Crystal & Symmetry & Theory & Remark & Magnetic moment [μB/atom] \\
\hline
ScInSeBr₂ & Pnma, #62 & r2SCAN+rVV10 & - & 0.00 \\
PrOs4B4 & P42/n & r2SCAN & 4f moments left out & 0.00 \\